GeSi$_5$ in Imm2, silicon-site magnesium (next to 2 Ge and 2 Si), 1 in 25
functional: r²SCAN+rVV10
remark: doubtful: the moment doesn't fit the electron count, so bands are partly filled on this k-mesh
net spin magnetisation per cell: 0.733 μB
highest spin magnetic moment among all atomic sites: 0.107 μB

ordered Sn$_{0.25}$Si$_{0.75}$ in P$\bar{4}$m2, neutral vacancy on the silicon sublattice (next to 2 Si and 2 Sn), 32-atom cell
functional: DFT-r2SCAN
remark: doubtful: the moment doesn't fit the electron count, so bands are partly filled on this k-mesh
net spin magnetisation per cell: 1.154 μB
highest spin magnetic moment among all atomic sites: 0.137 μB

beta-Si3N4 in P63/m, C substituting for N (site 2 of 2), 1 in 24
functional: DFT-PBE
net spin magnetisation per cell: 0.999 μB
highest spin magnetic moment among all atomic sites: 0.358 μB

Mg$_3$Cd$_3$SeTe$_5$ in P3m1, magnesium-site antimony (site 2 of 3), 1 in 9
functional: DFT-r2SCAN
remark: doubtful: the moment doesn't fit the electron count, so bands are partly filled on this k-mesh
net spin magnetisation per cell: 0.780 μB
highest spin magnetic moment among all atomic sites: 0.223 μB

spinel zinc gallate, neutral vacancy on the gallium sublattice, 28-atom cell
functional: revPBE+D3
net spin magnetisation per cell: 3 μB
highest spin magnetic moment among all atomic sites: 0.446 μB

PbGeC2 in P-4m2, neutral H interstitial, 32-atom cell
functional: revPBE+D3(BJ)
net spin magnetisation per cell: 1 μB
highest spin magnetic moment among all atomic sites: 0.412 μB

GeSi$_2$N$_4$ in Cc, neutral vacancy on the germanium sublattice, 28-atom cell
functional: DFT (LDA)
net spin magnetisation per cell: 4.001 μB
highest spin magnetic moment among all atomic sites: 0.470 μB

K$_4$HgP$_2$ in R$\bar{3}$m, neutral phosphorus-on-mercury antisite, 28-atom cell
functional: PBE+D3(BJ)
net spin magnetisation per cell: 1 μB
highest spin magnetic moment among all atomic sites: 0.313 μB

ordered InP$_{0.5}$Sb$_{0.5}$ in P3m1, neutral vacancy on the indium sublattice (next to 3 P and 1 Sb), 36-atom cell
functional: PBE0
net spin magnetisation per cell: 1 μB
highest spin magnetic moment among all atomic sites: 0.062 μB

Ba$_2$ScTaO$_6$ in Pmm2, oxygen-site chlorine (site 1 of 5), 1 in 24
functional: DFT-r2SCAN
remark: doubtful
net spin magnetisation per cell: 0.004 μB
highest spin magnetic moment among all atomic sites: 0.000 μB

wurtzite magnesium sulphide in P6$_3$mc, sulfur-site arsenic, 4.17% As
functional: DFT-PBEsol
net spin magnetisation per cell: 0.998 μB
highest spin magnetic moment among all atomic sites: 0.300 μB

CuCrBr$_4$ in P2/m, bromine-site tellurium (next to 1 Cr and 2 Cu), 1 in 16
functional: HSEsol
net spin magnetisation per cell: 11 μB
highest spin magnetic moment among all atomic sites: 3.131 μB

pyrophanite (manganese(II) titanate), titanium-site indium, 1 in 8
functional: DFT-r2SCAN
net spin magnetisation per cell: 1 μB
highest spin magnetic moment among all atomic sites: 4.436 μB

ordered Mg$_{0.625}$Zn$_{0.375}$O in R3m, oxygen-site fluorine (site 3 of 8), 4.17% F
functional: r²SCAN+D3(BJ)-ATM
remark: doubtful
net spin magnetisation per cell: 0.360 μB
highest spin magnetic moment among all atomic sites: 0.014 μB

RbPb$_2$PBr$_2$ in P$\bar{6}$m2, phosphorus-site germanium, 1 in 4
functional: DFT (LDA)
remark: doubtful: the moment doesn't fit the electron count, so bands are partly filled on this k-mesh
net spin magnetisation per cell: 0.529 μB
highest spin magnetic moment among all atomic sites: 0.031 μB

boron nitride (BN), nitrogen-site carbon in a sheet, 25% C
functional: DFT-PBE
net spin magnetisation per cell: 1 μB
highest spin magnetic moment among all atomic sites: 0.283 μB

ordered Sn$_{0.5}$Ge$_{0.5}$O$_2$ in P2/c, neutral vacancy on the germanium sublattice, 24-atom cell
functional: DFT-r2SCAN
net spin magnetisation per cell: 4 μB

nickel(II) oxide (NiO) in R$\bar{3}$m, nickel-site lithium, 1 in 14
functional: DFT-PBEsol
net spin magnetisation per cell: 1.001 μB
highest spin magnetic moment among all atomic sites: 1.256 μB

TiMoN$_2$ in P3m1, nitrogen-site oxygen (site 2 of 4), 6.25% O
functional: DFT-r2SCAN
remark: doubtful
net spin magnetisation per cell: 2.673 μB
highest spin magnetic moment among all atomic sites: 0.461 μB

magnesium chromite (MgCr$_2$O$_4$) in I4$_1$/amd, magnesium-site lithium, 1 in 4
functional: DFT-PBEsol
remark: doubtful
net spin magnetisation per cell: 0.000 μB
highest spin magnetic moment among all atomic sites: 2.624 μB

NaCdP in P63mc, neutral P interstitial, 24-atom cell
functional: PBEsol+D3(BJ)
remark: doubtful: the moment doesn't fit the electron count, so bands are partly filled on this k-mesh
net spin magnetisation per cell: 0.734 μB
highest spin magnetic moment among all atomic sites: 0.221 μB

Hf$_2$TiS$_3$Se$_3$ in P3m1, sulfur-site arsenic (site 3 of 3), 16.7% As
functional: DFT-r2SCAN
remark: doubtful
net spin magnetisation per cell: 0.165 μB
highest spin magnetic moment among all atomic sites: 0.053 μB

Ge4Si in C2/m, neutral Ge vacancy (site 4 of 4), 30-atom cell
functional: TPSS
remark: doubtful
net spin magnetisation per cell: 0.261 μB
highest spin magnetic moment among all atomic sites: 0.042 μB

lithium chloride (LiCl) in P6$_3$mc, chlorine-site tellurium, 1 in 24
functional: LAK
net spin magnetisation per cell: 1 μB
highest spin magnetic moment among all atomic sites: 0.445 μB